Relaxed structures from a DFT study of the reaction N-H* + TiCl4 → N-TiCl3* + HCl (first ligand exchange) on GaN(10-10), with one NH2 on each top Ga and one H on each top N

They can include metastable forms, forms that only their symmetry keeps from distorting, and reference structures, such as a clean host or a free molecule. Many lattices were held, and may come from another functional. Learned potentials proposed many of the starting structures, and made any amorphous part.

A slab (4 Cl, 48 Ga, 36 H, 60 N and 1 Ti atoms), relaxed in r2SCAN+rVV10 with the first 72 atoms held:
149
Lattice="10.8451 0 0 -4.9375 9.0948 0 0 0 30" pbc="T T F"
H 2.153 0.94 6
H 4.947 2.454 6.001
H 7.739 3.969 6
H -0.313 5.485 6.001
H 2.476 7.002 6
H 5.27 8.517 6.001
H 4.32 0.944 6.148
H 7.113 2.458 6.148
H -0.94 3.975 6.149
H 1.854 5.49 6.149
H 4.644 7.007 6.148
H -3.407 8.523 6.148
N 1.445 0.383 6.471
N 4.237 1.899 6.471
N 7.03 3.414 6.471
N -1.023 4.93 6.472
N 1.769 6.446 6.472
N 4.561 7.962 6.471
H 8.385 1.216 7.479
H 0.332 2.733 7.479
H 3.125 4.248 7.479
H 5.918 5.764 7.479
H -2.136 7.279 7.479
H 0.656 8.796 7.479
Ga 1.394 0.711 8.309
Ga 4.186 2.227 8.309
Ga 6.978 3.742 8.309
Ga -1.074 5.258 8.31
Ga 1.718 6.775 8.31
Ga 4.51 8.29 8.309
N 8.537 0.934 8.448
N 0.484 2.45 8.448
N 3.276 3.966 8.448
N 6.068 5.481 8.448
N -1.985 6.997 8.448
N 0.807 8.513 8.448
Ga 6.809 0.778 9.312
N 3.084 0.95 9.274
Ga -1.244 2.294 9.312
N 5.876 2.466 9.274
Ga 1.548 3.81 9.312
N 8.668 3.982 9.274
Ga 4.341 5.326 9.312
N 0.615 5.498 9.275
Ga -3.712 6.842 9.312
N 3.407 7.013 9.274
Ga -0.92 8.357 9.312
N 6.199 8.529 9.274
N 7.122 0.198 11.128
Ga 2.79 1.514 11.105
N -0.93 1.714 11.127
Ga 5.582 3.03 11.106
N 1.862 3.23 11.127
Ga 8.374 4.546 11.106
N 4.654 4.746 11.127
Ga 0.321 6.062 11.106
N -3.399 6.261 11.127
Ga 3.113 7.577 11.106
N -0.607 7.777 11.128
Ga 5.905 9.093 11.105
Ga 5.421 0.001 12.048
N 1.697 0.198 12.031
Ga 8.213 1.517 12.047
N 4.49 1.714 12.031
Ga 0.16 3.033 12.048
N 7.282 3.229 12.032
Ga 2.952 4.549 12.048
N -0.771 4.745 12.031
Ga 5.744 6.064 12.048
N 2.021 6.261 12.031
Ga -2.309 7.58 12.048
N 4.813 7.777 12.031
Ga 1.393 0.757 13.866
N 8.518 0.954 13.889
Ga 4.185 2.273 13.867
N 0.46 2.468 13.885
Ga 6.978 3.786 13.864
N 3.254 3.985 13.878
Ga -1.073 5.301 13.865
N 6.047 5.501 13.876
Ga 1.715 6.825 13.864
N -2.004 7.016 13.876
Ga 4.51 8.336 13.868
N 0.793 8.541 13.885
Ga 6.822 0.755 14.823
N 3.091 0.956 14.789
Ga 9.611 2.266 14.82
N 5.889 2.465 14.787
Ga 1.555 3.787 14.805
N 8.681 3.976 14.779
Ga 4.345 5.308 14.798
N 0.632 5.503 14.782
Ga 7.138 6.822 14.801
N 3.412 7.023 14.794
Ga -0.915 8.337 14.801
N -4.636 8.539 14.794
Ga 2.78 1.52 16.614
Ga 5.566 3.054 16.6
N 1.851 3.217 16.64
Ga 8.361 4.57 16.594
N 4.637 4.742 16.619
Ga 0.304 6.09 16.6
N 7.432 6.259 16.619
Ga 3.105 7.586 16.62
N -0.603 7.79 16.622
Ga -4.935 9.093 16.627
N 7.132 0.202 16.684
N 9.919 1.703 16.679
N 1.73 0.151 17.497
N 4.496 1.709 17.48
N 7.289 3.211 17.482
N -0.766 4.735 17.45
N 2.029 6.231 17.492
N 4.826 7.731 17.475
Ga 8.222 1.508 17.604
Ga 0.167 3.05 17.594
Ga 2.968 4.501 17.595
Ga 5.759 6.005 17.595
Ga -2.273 7.503 17.611
Ga 0.468 9.082 17.616
H 4.318 2.083 18.422
H 7.102 3.643 18.401
H -0.998 5.164 18.37
H 1.55 0.411 18.47
H 1.87 6.516 18.461
H 4.719 8.016 18.452
N 3.29 3.878 19.344
N 6.099 5.28 19.297
N -1.846 6.731 19.259
N 0.468 8.687 19.429
N 0.156 2.753 19.462
N 8.542 1.45 19.587
H 9.467 2.008 19.619
H 5.357 4.635 19.564
H 2.493 3.343 19.681
H -2.631 6.412 19.816
H -1.258 7.359 19.805
H 1.145 8.048 19.827
H 0.708 2.03 19.909
H 7.818 2.092 19.917
H 5.411 0.403 20.036
H 0.235 3.602 20.014
H 3.417 4.623 20.024
H 6.14 5.975 20.038
Cl 5.904 8.695 20.318
Cl 3.15 7.187 21.116
Ti 8.75 0.247 21.228
Cl 6.772 1.032 22.008
Cl 9.844 1.119 22.938

A slab (4 Cl, 48 Ga, 36 H, 60 N and 1 Ti atoms), relaxed in r2SCAN+rVV10 with the first 72 atoms held:
149
Lattice="10.8451 0 0 -4.9375 9.0948 0 0 0 30" pbc="T T F"
H 2.153 0.94 6
H 4.947 2.454 6.001
H 7.739 3.969 6
H -0.313 5.485 6.001
H 2.476 7.002 6
H 5.27 8.517 6.001
H 4.32 0.944 6.148
H 7.113 2.458 6.148
H -0.94 3.975 6.149
H 1.854 5.49 6.149
H 4.644 7.007 6.148
H -3.407 8.523 6.148
N 1.445 0.383 6.471
N 4.237 1.899 6.471
N 7.03 3.414 6.471
N -1.023 4.93 6.472
N 1.769 6.446 6.472
N 4.561 7.962 6.471
H 8.385 1.216 7.479
H 0.332 2.733 7.479
H 3.125 4.248 7.479
H 5.918 5.764 7.479
H -2.136 7.279 7.479
H 0.656 8.796 7.479
Ga 1.394 0.711 8.309
Ga 4.186 2.227 8.309
Ga 6.978 3.742 8.309
Ga -1.074 5.258 8.31
Ga 1.718 6.775 8.31
Ga 4.51 8.29 8.309
N 8.537 0.934 8.448
N 0.484 2.45 8.448
N 3.276 3.966 8.448
N 6.068 5.481 8.448
N -1.985 6.997 8.448
N 0.807 8.513 8.448
Ga 6.809 0.778 9.312
N 3.084 0.95 9.274
Ga -1.244 2.294 9.312
N 5.876 2.466 9.274
Ga 1.548 3.81 9.312
N 8.668 3.982 9.274
Ga 4.341 5.326 9.312
N 0.615 5.498 9.275
Ga -3.712 6.842 9.312
N 3.407 7.013 9.274
Ga -0.92 8.357 9.312
N 6.199 8.529 9.274
N 7.122 0.198 11.128
Ga 2.79 1.514 11.105
N -0.93 1.714 11.127
Ga 5.582 3.03 11.106
N 1.862 3.23 11.127
Ga 8.374 4.546 11.106
N 4.654 4.746 11.127
Ga 0.321 6.062 11.106
N -3.399 6.261 11.127
Ga 3.113 7.577 11.106
N -0.607 7.777 11.128
Ga 5.905 9.093 11.105
Ga 5.421 0.001 12.048
N 1.697 0.198 12.031
Ga 8.213 1.517 12.047
N 4.49 1.714 12.031
Ga 0.16 3.033 12.048
N 7.282 3.229 12.032
Ga 2.952 4.549 12.048
N -0.771 4.745 12.031
Ga 5.744 6.064 12.048
N 2.021 6.261 12.031
Ga -2.309 7.58 12.048
N 4.813 7.777 12.031
Ga 1.392 0.756 13.867
N 8.519 0.955 13.888
Ga 4.185 2.275 13.865
N 0.462 2.47 13.886
Ga 6.978 3.785 13.865
N 3.256 3.988 13.877
Ga -1.074 5.303 13.865
N 6.049 5.501 13.876
Ga 1.715 6.825 13.867
N -2.006 7.017 13.874
Ga 4.509 8.336 13.869
N 0.791 8.539 13.882
Ga 6.821 0.752 14.82
N 3.091 0.96 14.791
Ga 9.611 2.266 14.815
N 5.885 2.463 14.787
Ga 1.559 3.792 14.799
N 8.683 3.978 14.784
Ga 4.348 5.31 14.799
N 0.626 5.502 14.789
Ga 7.138 6.822 14.801
N 3.414 7.022 14.795
Ga -0.917 8.338 14.797
N 6.206 8.539 14.797
Ga 2.779 1.529 16.613
Ga 5.57 3.056 16.6
N 1.862 3.237 16.64
Ga 8.356 4.57 16.597
N 4.646 4.748 16.621
Ga 0.306 6.098 16.607
N 7.443 6.263 16.618
Ga 3.115 7.585 16.628
N -0.606 7.791 16.614
Ga 5.908 9.086 16.633
N 7.138 0.198 16.666
N -0.92 1.705 16.677
N 1.729 0.163 17.487
N 4.499 1.698 17.486
Ga 0.165 3.048 17.544
N 7.291 3.209 17.464
N -0.769 4.734 17.483
N 2.02 6.24 17.493
N 4.837 7.727 17.49
Ga 8.222 1.506 17.615
Ga 2.983 4.543 17.594
Ga 5.781 6.006 17.614
Ga -2.272 7.523 17.602
Ga 0.5 9.064 17.611
H 7.041 3.595 18.389
H -1.017 5.116 18.411
H 1.545 0.387 18.469
H 4.333 1.993 18.45
H 1.843 6.565 18.451
H 4.691 7.985 18.472
N 6.159 5.23 19.287
N -1.896 6.814 19.299
N 3.114 4.02 19.411
N 0.634 8.459 19.368
N 8.437 1.305 19.498
N 0.591 2.772 19.45
H 1.575 3.129 19.611
H 7.087 5.514 19.599
H -0.978 7.16 19.596
H 4.066 3.771 19.675
H 1.576 8.432 19.746
H 0.551 1.795 19.774
H 7.837 2.031 19.913
H 2.904 4.815 20.016
H 5.52 5.557 20.009
H -2.556 7.105 20.016
H 0.103 9 20.045
H -0.041 3.258 20.088
Cl -4.591 8.815 20.426
Cl 3.533 7.235 20.565
Ti 8.947 0.422 21.026
Cl 7.071 0.515 22.275
Cl -0.921 2.068 22.267

A slab (4 Cl, 48 Ga, 36 H, 60 N and 1 Ti atoms), relaxed in r2SCAN+rVV10 with the first 72 atoms held:
149
Lattice="10.8451 0 0 -4.9375 9.0948 0 0 0 30" pbc="T T F"
H 2.153 0.94 6
H 4.947 2.454 6.001
H 7.739 3.969 6
H -0.313 5.485 6.001
H 2.476 7.002 6
H 5.27 8.517 6.001
H 4.32 0.944 6.148
H 7.113 2.458 6.148
H -0.94 3.975 6.149
H 1.854 5.49 6.149
H 4.644 7.007 6.148
H -3.407 8.523 6.148
N 1.445 0.383 6.471
N 4.237 1.899 6.471
N 7.03 3.414 6.471
N -1.023 4.93 6.472
N 1.769 6.446 6.472
N 4.561 7.962 6.471
H 8.385 1.216 7.479
H 0.332 2.733 7.479
H 3.125 4.248 7.479
H 5.918 5.764 7.479
H -2.136 7.279 7.479
H 0.656 8.796 7.479
Ga 1.394 0.711 8.309
Ga 4.186 2.227 8.309
Ga 6.978 3.742 8.309
Ga -1.074 5.258 8.31
Ga 1.718 6.775 8.31
Ga 4.51 8.29 8.309
N 8.537 0.934 8.448
N 0.484 2.45 8.448
N 3.276 3.966 8.448
N 6.068 5.481 8.448
N -1.985 6.997 8.448
N 0.807 8.513 8.448
Ga 6.809 0.778 9.312
N 3.084 0.95 9.274
Ga -1.244 2.294 9.312
N 5.876 2.466 9.274
Ga 1.548 3.81 9.312
N 8.668 3.982 9.274
Ga 4.341 5.326 9.312
N 0.615 5.498 9.275
Ga -3.712 6.842 9.312
N 3.407 7.013 9.274
Ga -0.92 8.357 9.312
N 6.199 8.529 9.274
N 7.122 0.198 11.128
Ga 2.79 1.514 11.105
N -0.93 1.714 11.127
Ga 5.582 3.03 11.106
N 1.862 3.23 11.127
Ga 8.374 4.546 11.106
N 4.654 4.746 11.127
Ga 0.321 6.062 11.106
N -3.399 6.261 11.127
Ga 3.113 7.577 11.106
N -0.607 7.777 11.128
Ga 5.905 9.093 11.105
Ga 5.421 0.001 12.048
N 1.697 0.198 12.031
Ga 8.213 1.517 12.047
N 4.49 1.714 12.031
Ga 0.16 3.033 12.048
N 7.282 3.229 12.032
Ga 2.952 4.549 12.048
N -0.771 4.745 12.031
Ga 5.744 6.064 12.048
N 2.021 6.261 12.031
Ga -2.309 7.58 12.048
N 4.813 7.777 12.031
Ga 1.392 0.755 13.866
N 8.516 0.954 13.887
Ga 4.185 2.274 13.865
N 0.46 2.468 13.885
Ga 6.978 3.788 13.863
N 3.256 3.987 13.88
Ga -1.072 5.303 13.863
N 6.046 5.503 13.879
Ga 1.717 6.826 13.866
N -2.005 7.017 13.876
Ga 4.509 8.336 13.869
N 0.79 8.539 13.882
Ga 6.818 0.752 14.822
N 3.09 0.956 14.789
Ga 9.607 2.265 14.813
N 5.887 2.466 14.783
Ga 1.557 3.787 14.8
N 8.682 3.979 14.779
Ga 4.343 5.312 14.802
N 0.631 5.501 14.784
Ga 7.138 6.826 14.803
N 3.412 7.025 14.796
Ga -0.915 8.336 14.801
N -4.638 8.541 14.798
Ga 2.776 1.518 16.612
Ga 5.571 3.063 16.592
N 1.85 3.221 16.644
Ga 8.356 4.576 16.589
N 4.637 4.746 16.63
Ga 0.307 6.087 16.602
N 7.434 6.265 16.621
Ga 3.108 7.592 16.629
N -0.607 7.779 16.62
Ga -4.936 9.091 16.636
N 7.123 0.199 16.671
N 9.909 1.7 16.673
N 1.734 0.153 17.5
N 4.503 1.711 17.455
Ga 0.144 3.041 17.539
N 7.284 3.228 17.464
N -0.768 4.728 17.464
N 2.026 6.229 17.49
N 4.831 7.74 17.481
Ga 8.2 1.513 17.614
Ga 2.969 4.517 17.595
Ga 5.763 6.019 17.602
Ga -2.272 7.506 17.616
Ga 0.471 9.06 17.613
H 4.352 1.945 18.436
H 7.09 3.646 18.388
H -0.982 5.169 18.383
H 1.556 0.384 18.481
H 1.905 6.551 18.455
H 4.69 7.994 18.464
N 6.112 5.311 19.314
N -1.841 6.721 19.262
N 2.986 4.033 19.43
N 0.337 8.776 19.444
N 8.394 1.358 19.501
N 0.482 2.771 19.461
H 1.416 3.233 19.652
H 5.266 4.857 19.65
H -2.626 6.278 19.729
H 0.512 1.796 19.788
H 3.67 3.362 19.765
H 0.675 7.887 19.798
H 7.942 2.187 19.907
H -1.433 7.402 19.898
H 5.785 0.365 19.999
H 3.058 4.842 20.046
H 6.257 6.061 19.989
H -0.223 3.201 20.06
Cl -4.717 8.748 20.412
Cl 3.309 7.269 20.476
Ti 8.837 0.409 21.008
Cl 6.969 0.566 22.272
Cl -0.979 2.002 22.282

A slab (4 Cl, 48 Ga, 36 H, 60 N and 1 Ti atoms), relaxed in r2SCAN+rVV10 with the first 72 atoms held:
149
Lattice="10.8451 0 0 -4.9375 9.0948 0 0 0 30" pbc="T T F"
H 2.153 0.94 6
H 4.947 2.454 6.001
H 7.739 3.969 6
H -0.313 5.485 6.001
H 2.476 7.002 6
H 5.27 8.517 6.001
H 4.32 0.944 6.148
H 7.113 2.458 6.148
H -0.94 3.975 6.149
H 1.854 5.49 6.149
H 4.644 7.007 6.148
H -3.407 8.523 6.148
N 1.445 0.383 6.471
N 4.237 1.899 6.471
N 7.03 3.414 6.471
N -1.023 4.93 6.472
N 1.769 6.446 6.472
N 4.561 7.962 6.471
H 8.385 1.216 7.479
H 0.332 2.733 7.479
H 3.125 4.248 7.479
H 5.918 5.764 7.479
H -2.136 7.279 7.479
H 0.656 8.796 7.479
Ga 1.394 0.711 8.309
Ga 4.186 2.227 8.309
Ga 6.978 3.742 8.309
Ga -1.074 5.258 8.31
Ga 1.718 6.775 8.31
Ga 4.51 8.29 8.309
N 8.537 0.934 8.448
N 0.484 2.45 8.448
N 3.276 3.966 8.448
N 6.068 5.481 8.448
N -1.985 6.997 8.448
N 0.807 8.513 8.448
Ga 6.809 0.778 9.312
N 3.084 0.95 9.274
Ga -1.244 2.294 9.312
N 5.876 2.466 9.274
Ga 1.548 3.81 9.312
N 8.668 3.982 9.274
Ga 4.341 5.326 9.312
N 0.615 5.498 9.275
Ga -3.712 6.842 9.312
N 3.407 7.013 9.274
Ga -0.92 8.357 9.312
N 6.199 8.529 9.274
N 7.122 0.198 11.128
Ga 2.79 1.514 11.105
N -0.93 1.714 11.127
Ga 5.582 3.03 11.106
N 1.862 3.23 11.127
Ga 8.374 4.546 11.106
N 4.654 4.746 11.127
Ga 0.321 6.062 11.106
N -3.399 6.261 11.127
Ga 3.113 7.577 11.106
N -0.607 7.777 11.128
Ga 5.905 9.093 11.105
Ga 5.421 0.001 12.048
N 1.697 0.198 12.031
Ga 8.213 1.517 12.047
N 4.49 1.714 12.031
Ga 0.16 3.033 12.048
N 7.282 3.229 12.032
Ga 2.952 4.549 12.048
N -0.771 4.745 12.031
Ga 5.744 6.064 12.048
N 2.021 6.261 12.031
Ga -2.309 7.58 12.048
N 4.813 7.777 12.031
Ga 1.393 0.753 13.865
N 8.517 0.952 13.885
Ga 4.188 2.275 13.867
N 0.46 2.467 13.881
Ga 6.979 3.786 13.868
N 3.258 3.987 13.873
Ga -1.075 5.303 13.868
N 6.052 5.502 13.879
Ga 1.714 6.826 13.865
N -2.006 7.017 13.881
Ga 4.511 8.334 13.868
N 0.791 8.54 13.879
Ga 6.817 0.754 14.819
N 3.09 0.956 14.782
Ga 9.606 2.267 14.805
N 5.889 2.469 14.794
Ga 1.556 3.794 14.788
N 8.68 3.98 14.796
Ga 4.348 5.308 14.797
N 0.626 5.506 14.788
Ga 7.144 6.812 14.817
N 3.415 7.021 14.791
Ga -0.912 8.339 14.8
N 6.212 8.53 14.799
Ga 2.778 1.531 16.601
Ga 5.573 3.066 16.614
N 1.855 3.231 16.616
Ga 8.368 4.551 16.625
N 4.645 4.755 16.618
Ga 0.3 6.093 16.612
N 7.446 6.246 16.649
Ga 3.103 7.58 16.617
N -0.603 7.793 16.622
Ga 5.909 9.089 16.624
N 7.119 0.185 16.66
N 9.914 1.695 16.659
N 1.723 0.166 17.489
N 4.49 1.721 17.458
Ga 0.166 3.029 17.518
N 7.297 3.183 17.491
N -0.75 4.721 17.478
N 2.024 6.228 17.486
N 4.832 7.731 17.486
Ga 8.217 1.468 17.599
Ga 2.979 4.513 17.59
Ga 5.772 6.004 17.63
Ga -2.274 7.521 17.616
Ga 0.463 9.081 17.615
H 4.306 1.976 18.432
H -0.951 5.059 18.433
H 1.879 6.543 18.448
H 4.681 8.035 18.449
H 1.587 0.409 18.472
H 7.16 3.495 18.46
N -1.75 6.975 19.305
N 0.558 2.678 19.419
N 3.111 3.913 19.381
N 5.892 5.314 19.359
N 8.531 1.077 19.46
N 0.441 8.922 19.473
H 1.551 2.955 19.607
H 4.103 3.915 19.636
H 0.42 1.716 19.733
H 6.821 5.116 19.729
H 5.994 0.504 19.917
H 8.511 2.053 19.911
H -2.393 6.424 19.861
H -1.405 7.747 19.869
H 0.669 8.02 19.873
H -0.11 3.244 19.979
H 2.723 4.615 20.01
H 5.42 5.876 20.06
Cl -2.108 3.937 20.475
Cl 3.084 7.091 20.656
Cl -4.648 8.768 20.816
Ti 8.909 0.037 20.874
Cl 8.242 1.003 22.713

A slab (4 Cl, 48 Ga, 36 H, 60 N and 1 Ti atoms), relaxed in r2SCAN+rVV10 with the first 72 atoms held:
149
Lattice="10.8451 0 0 -4.9375 9.0948 0 0 0 30" pbc="T T F"
H 2.153 0.94 6
H 4.947 2.454 6.001
H 7.739 3.969 6
H -0.313 5.485 6.001
H 2.476 7.003 6
H 5.271 8.517 6.001
H 4.32 0.944 6.148
H 7.113 2.458 6.148
H -0.94 3.975 6.149
H 1.854 5.49 6.149
H 4.644 7.007 6.148
H -3.407 8.523 6.148
N 1.445 0.383 6.471
N 4.237 1.899 6.471
N 7.03 3.414 6.471
N -1.023 4.93 6.472
N 1.769 6.446 6.472
N 4.561 7.962 6.471
H 8.385 1.216 7.479
H 0.332 2.733 7.479
H 3.125 4.248 7.479
H 5.918 5.764 7.479
H -2.135 7.279 7.479
H 0.656 8.796 7.479
Ga 1.394 0.711 8.309
Ga 4.186 2.227 8.309
Ga 6.979 3.743 8.309
Ga -1.074 5.258 8.309
Ga 1.718 6.775 8.31
Ga 4.51 8.29 8.309
N 8.537 0.934 8.448
N 0.484 2.45 8.448
N 3.276 3.966 8.448
N 6.068 5.481 8.448
N -1.985 6.997 8.448
N 0.807 8.513 8.448
Ga 6.809 0.778 9.312
N 3.084 0.95 9.274
Ga -1.244 2.294 9.312
N 5.876 2.466 9.274
Ga 1.548 3.81 9.312
N 8.668 3.982 9.274
Ga 4.341 5.326 9.312
N 0.615 5.498 9.275
Ga -3.712 6.841 9.312
N 3.407 7.013 9.274
Ga -0.92 8.357 9.312
N 6.199 8.529 9.274
N 7.122 0.198 11.127
Ga 2.79 1.514 11.105
N -0.93 1.714 11.127
Ga 5.582 3.03 11.106
N 1.862 3.23 11.127
Ga 8.374 4.546 11.106
N 4.654 4.745 11.127
Ga 0.321 6.062 11.106
N -3.399 6.261 11.127
Ga 3.113 7.577 11.106
N -0.607 7.777 11.128
Ga 5.905 9.093 11.105
Ga 5.421 0.001 12.048
N 1.697 0.198 12.031
Ga 8.213 1.517 12.047
N 4.489 1.714 12.031
Ga 0.16 3.033 12.048
N 7.282 3.229 12.032
Ga 2.952 4.549 12.048
N -0.771 4.745 12.031
Ga 5.745 6.064 12.048
N 2.021 6.261 12.031
Ga -2.309 7.58 12.048
N 4.813 7.777 12.031
Ga 1.397 0.761 13.865
N 8.515 0.956 13.88
Ga 4.185 2.275 13.867
N 0.464 2.473 13.879
Ga 6.976 3.786 13.867
N 3.255 3.987 13.876
Ga -1.071 5.307 13.866
N 6.048 5.502 13.881
Ga 1.715 6.825 13.867
N -2.003 7.02 13.881
Ga 4.505 8.337 13.865
N 0.786 8.537 13.881
Ga 6.816 0.757 14.814
N 3.094 0.958 14.793
Ga 9.608 2.273 14.803
N 5.885 2.472 14.795
Ga 1.556 3.794 14.805
N 8.678 3.988 14.787
Ga 4.343 5.303 14.8
N 0.624 5.508 14.795
Ga 7.141 6.82 14.792
N 3.417 7.019 14.793
Ga -0.912 8.341 14.81
N 6.211 8.532 14.785
Ga -0.012 0.028 16.598
N 7.112 0.199 16.642
Ga 2.784 1.549 16.615
N 9.909 1.715 16.635
Ga 5.562 3.038 16.622
N 1.861 3.241 16.628
Ga -2.471 4.551 16.608
N 4.647 4.745 16.631
Ga 0.324 6.086 16.624
N 7.448 6.255 16.639
Ga 3.085 7.596 16.616
N -0.619 7.778 16.645
N 1.702 0.189 17.479
N 4.502 1.679 17.504
N 7.291 3.207 17.482
N -0.754 4.726 17.481
Ga 5.752 6.046 17.534
N 2.043 6.232 17.508
N 4.825 7.759 17.47
Ga 8.226 1.483 17.61
Ga 0.179 2.996 17.598
Ga 2.964 4.511 17.625
Ga -2.317 7.573 17.554
Ga 0.5 9.057 17.64
H 1.516 0.53 18.431
H 4.322 2.084 18.435
H 1.804 6.636 18.43
H 4.718 8.046 18.445
H 7.201 3.506 18.457
H -0.956 4.953 18.459
N 0.578 2.453 19.35
N 3.363 3.78 19.313
N 0.91 8.322 19.32
N 8.284 1.032 19.424
N 5.886 5.65 19.422
N -2.144 7.243 19.452
H 2.614 3.145 19.596
H 5.754 4.65 19.584
H -0.117 1.801 19.708
H -1.252 6.794 19.658
H 1.712 8.855 19.678
H 9.001 0.408 19.777
H 5.048 6.063 19.832
H -2.059 8.169 19.872
H 8.267 1.834 20.047
H 0.563 3.226 20.011
H 0.194 8.385 20.037
H 3.487 4.426 20.087
Cl -2.363 4.39 20.428
Cl 6.147 8.353 20.631
Ti 7.317 6.352 20.958
Cl 5.903 5.422 22.427
Cl -2.062 7.137 22.463

A slab (4 Cl, 48 Ga, 36 H, 60 N and 1 Ti atoms), relaxed in r2SCAN+rVV10 with the first 72 atoms held:
149
Lattice="10.8451 0 0 -4.9375 9.0948 0 0 0 30" pbc="T T F"
H 2.153 0.94 6
H 4.947 2.454 6.001
H 7.739 3.969 6
H -0.313 5.485 6.001
H 2.476 7.003 6
H 5.271 8.517 6.001
H 4.32 0.944 6.148
H 7.113 2.458 6.148
H -0.94 3.975 6.149
H 1.854 5.49 6.149
H 4.644 7.007 6.148
H -3.407 8.523 6.148
N 1.445 0.383 6.471
N 4.237 1.899 6.471
N 7.03 3.414 6.471
N -1.023 4.93 6.472
N 1.769 6.446 6.472
N 4.561 7.962 6.471
H 8.385 1.216 7.479
H 0.332 2.733 7.479
H 3.125 4.248 7.479
H 5.918 5.764 7.479
H -2.135 7.279 7.479
H 0.656 8.796 7.479
Ga 1.394 0.711 8.309
Ga 4.186 2.227 8.309
Ga 6.979 3.743 8.309
Ga -1.074 5.258 8.309
Ga 1.718 6.775 8.31
Ga 4.51 8.29 8.309
N 8.537 0.934 8.448
N 0.484 2.45 8.448
N 3.276 3.966 8.448
N 6.068 5.481 8.448
N -1.985 6.997 8.448
N 0.807 8.513 8.448
Ga 6.809 0.778 9.312
N 3.084 0.95 9.274
Ga -1.244 2.294 9.312
N 5.876 2.466 9.274
Ga 1.548 3.81 9.312
N 8.668 3.982 9.274
Ga 4.341 5.326 9.312
N 0.615 5.498 9.275
Ga -3.712 6.841 9.312
N 3.407 7.013 9.274
Ga -0.92 8.357 9.312
N 6.199 8.529 9.274
N 7.122 0.198 11.127
Ga 2.79 1.514 11.105
N -0.93 1.714 11.127
Ga 5.582 3.03 11.106
N 1.862 3.23 11.127
Ga 8.374 4.546 11.106
N 4.654 4.745 11.127
Ga 0.321 6.062 11.106
N -3.399 6.261 11.127
Ga 3.113 7.577 11.106
N -0.607 7.777 11.128
Ga 5.905 9.093 11.105
Ga 5.421 0.001 12.048
N 1.697 0.198 12.031
Ga 8.213 1.517 12.047
N 4.489 1.714 12.031
Ga 0.16 3.033 12.048
N 7.282 3.229 12.032
Ga 2.952 4.549 12.048
N -0.771 4.745 12.031
Ga 5.745 6.064 12.048
N 2.021 6.261 12.031
Ga -2.309 7.58 12.048
N 4.813 7.777 12.031
Ga 1.395 0.758 13.866
N 8.515 0.954 13.876
Ga 4.184 2.276 13.868
N 0.467 2.473 13.876
Ga 6.974 3.787 13.867
N 3.259 3.99 13.881
Ga -1.072 5.306 13.865
N 6.047 5.502 13.885
Ga 1.717 6.822 13.868
N -2.003 7.02 13.881
Ga 4.507 8.334 13.866
N 0.787 8.535 13.878
Ga 6.816 0.758 14.806
N 3.094 0.956 14.794
Ga 9.608 2.275 14.795
N 5.882 2.473 14.801
Ga 1.557 3.792 14.805
N 8.676 3.989 14.783
Ga 4.348 5.301 14.815
N 0.623 5.505 14.791
Ga -3.703 6.82 14.798
N 3.419 7.015 14.794
Ga -0.91 8.34 14.806
N 6.211 8.53 14.786
Ga -0.015 0.027 16.603
N 7.114 0.202 16.628
Ga 2.781 1.538 16.617
N -0.929 1.721 16.615
Ga 5.57 3.034 16.63
N 1.874 3.239 16.629
Ga 8.374 4.548 16.607
Ga 0.316 6.084 16.617
N -3.392 6.255 16.644
Ga 3.095 7.6 16.615
N -0.613 7.783 16.64
N 4.663 4.746 16.662
N 1.702 0.179 17.484
N 4.498 1.677 17.518
N 7.298 3.194 17.484
N -0.754 4.717 17.475
N 2.036 6.234 17.49
N 4.824 7.762 17.486
Ga 8.249 1.473 17.594
Ga 0.193 2.996 17.593
Ga 2.968 4.524 17.618
Ga 5.766 6.067 17.568
Ga -2.306 7.571 17.561
Ga 0.514 9.056 17.627
H 1.454 0.508 18.428
H 1.807 6.609 18.423
H 4.631 8.104 18.436
H 4.268 2.035 18.454
H 7.243 3.489 18.463
H -0.954 4.942 18.454
N 8.553 0.825 19.327
N 0.533 2.347 19.308
N 0.935 8.338 19.314
N 3.237 3.883 19.374
N 6.014 5.699 19.449
N -2.031 7.241 19.446
H 9.525 0.962 19.603
H 1.486 2.506 19.623
H 6.034 4.698 19.632
H -1.111 6.829 19.602
H 1.873 8.636 19.592
H 4.095 4.185 19.821
H 5.171 6.036 19.916
H -1.954 8.173 19.856
H 8.005 1.291 20.045
H -0.088 2.677 20.041
H 2.5 4.176 20.009
H 0.323 8.558 20.093
Cl -2.283 4.336 20.374
Cl -4.463 8.357 20.794
Ti -3.352 6.371 20.996
Cl 6.098 5.374 22.453
Cl -1.779 7.003 22.458
